According to r²SCAN+rVV10, PdIrGe2 (Pmc21) has a ΔEf of -0.42 eV atom⁻¹.
According to r²SCAN+SOC, Ga2Al5P4Bi3 (R3m) (remark: doubtful: it includes the strain energy of another functional's geometry) has a ΔEf of -0.25 eV atom⁻¹.
At the r2SCAN meta-GGA level, In2AlGaN3Sb (Pm) shows a ΔEf of -0.18 eV atom⁻¹.
According to DFT-LDA, LaLiZn2Al (Imm2) (remark: doubtful: it includes the strain energy of another functional's geometry) has a ΔEf of -0.21 eV atom⁻¹.
According to r²SCAN+SOC, NbVC (P21/m) has a ΔEf of -0.54 eV atom⁻¹.
According to r2SCAN meta-GGA, LaYCu2O6 (R32) has a ΔEf of -2.22 eV atom⁻¹.
At the r²SCAN+D3(BJ) level, Sc2ZnSnO6 (R3) shows a ΔEf of -2.81 eV atom⁻¹.
At the RPA@r²SCAN level, CaScCu2Si2 (P-3m1) shows a ΔEf of -0.50 eV atom⁻¹.
At the DFT-LDA level, Sn6CSi3 (R3m) (remark: doubtful: it includes the strain energy of another functional's geometry) shows a ΔEf of 0.37 eV atom⁻¹.
At the r2SCAN meta-GGA level, Zr2InN (R3m) shows a ΔEf of -1.21 eV atom⁻¹.
At the SOGGA level, Ta2AgAl (I4/mmm) shows a ΔEf of 0.01 eV atom⁻¹.
At the r2SCAN meta-GGA level, SrMnIrP2 (I-4m2) shows a ΔEf of -0.85 eV atom⁻¹.
At the DFT-LDA level, Ga2AlB2N5 (Imm2) (remark: doubtful: it includes the strain energy of another functional's geometry) shows a ΔEf of -0.97 eV atom⁻¹.
At the DFT-LDA level, Cs2CaCl2I2 (I4/mmm) (remark: doubtful: it includes the strain energy of another functional's geometry) shows a ΔEf of -2.18 eV atom⁻¹.
At the r2SCAN meta-GGA level, MoNbAl2 (P4/mmm) shows a ΔEf of -0.23 eV atom⁻¹.
At the AM05 level, SrAgO2 (P4/mmm) (remark: doubtful: it includes the strain energy of another functional's geometry) shows a ΔEf of -1.58 eV atom⁻¹.